Lu2Ni14As3 (R32)
functional: r²SCAN
largest site-resolved magnetic moment: 0.39 μ_B
μ_0M_s: 0.11 T
unsigned degree of spin polarisation at E_F: 35 %
magnetic energy difference ΔE = E_other − E_FM (lowest-energy other order): 6 meV per magnetic atom

orthorhombic MgMn₂Ni₃Si₃ (Pnma)
functional: r²SCAN
largest site-resolved magnetic moment: 3.32 μ_B
μ_0M_s: 0.63 T
unsigned degree of spin polarisation at E_F: 8 %
magnetic energy difference ΔE = E_other − E_FM (lowest-energy other order): 23 meV per magnetic atom

tetragonal NbVO₄ (I4₁)
functional: r²SCAN+rVV10
largest site-resolved magnetic moment: 1.46 μ_B
μ_0M_s: 0.35 T
magnetic energy difference ΔE = E_other − E_FM (lowest-energy other order): 13.7 meV per magnetic atom

BaLuFe3O7 (P312)
functional: r²SCAN
largest site-resolved magnetic moment: 3.78 μ_B
μ_0M_s: 0.00 T
magnetic energy difference ΔE = E_other − E_FM (lowest-energy other order): -355 meV per magnetic atom

cubic Eu₂CrTaO₆ (Pn3̄)
functional: r²SCAN+U
largest site-resolved magnetic moment: 6.79 μ_B
μ_0M_s: 1.05 T
unsigned degree of spin polarisation at E_F: 100 %
magnetic energy difference ΔE = E_other − E_FM (lowest-energy other order): -48 meV per magnetic atom

triclinic Na₂Mn(SO₄)F₂ (P1̄)
functional: r²SCAN
largest site-resolved magnetic moment: 4.17 μ_B
μ_0M_s: 0.00 T
magnetic energy difference ΔE = E_other − E_FM (lowest-energy other order): -9 meV per magnetic atom

Fe4CoIr3 (P4/mmm)
functional: PBE
largest site-resolved magnetic moment: 2.99 μ_B
μ_0M_s: 0.00 T
unsigned degree of spin polarisation at E_F: 0.0 %
magnetic energy difference ΔE = E_other − E_FM (lowest-energy other order): -75 meV per magnetic atom

monoclinic Na₂FeVO₄ (P2/m)
functional: r²SCAN+U
remark: the magnetic order is undecided
largest site-resolved magnetic moment: 3.98 μ_B
μ_0M_s: 0.00 T
magnetic energy difference ΔE = E_other − E_FM (lowest-energy other order): -56 meV per magnetic atom

monoclinic Li₄CoO₃(O₂) (C2/m)
functional: r²SCAN+U
largest site-resolved magnetic moment: 1.00 μ_B
μ_0M_s: 0.00 T

tetragonal Ca₄Fe₃CrO₈ (P4̄2m)
functional: r²SCAN
largest site-resolved magnetic moment: 3.30 μ_B
μ_0M_s: 0.00 T
unsigned degree of spin polarisation at E_F: 77 %
magnetic energy difference ΔE = E_other − E_FM (lowest-energy other order): -112 meV per magnetic atom

orthorhombic KTi₂F₇ (Amm2)
functional: r²SCAN+U
largest site-resolved magnetic moment: 0.74 μ_B
μ_0M_s: 0.00 T
magnetic energy difference ΔE = E_other − E_FM (lowest-energy other order): -6.4 meV per magnetic atom

tetragonal LiCrGeO₄ (P4₁22)
functional: r²SCAN+U
largest site-resolved magnetic moment: 2.43 μ_B
μ_0M_s: 0.00 T
magnetic energy difference ΔE = E_other − E_FM (lowest-energy other order): -16 meV per magnetic atom

MgVO2(OH)2 (Cc)
functional: r²SCAN+D3
largest site-resolved magnetic moment: 0.77 μ_B
μ_0M_s: 0.18 T

orthorhombic RbMnWBr₆ (Pmma)
functional: r²SCAN+U+rVV10
largest site-resolved magnetic moment: 4.55 μ_B
μ_0M_s: 0.30 T

rhombohedral CrTiV₂O₆ (R3)
functional: r²SCAN+rVV10
largest site-resolved magnetic moment: 2.23 μ_B
μ_0M_s: 0.23 T
magnetic energy difference ΔE = E_other − E_FM (lowest-energy other order): -78 meV per magnetic atom

orthorhombic NiMnGeO₄ (Imma)
functional: r²SCAN+U
largest site-resolved magnetic moment: 4.19 μ_B
μ_0M_s: 0.00 T
magnetic energy difference ΔE = E_other − E_FM (lowest-energy other order): -17 meV per magnetic atom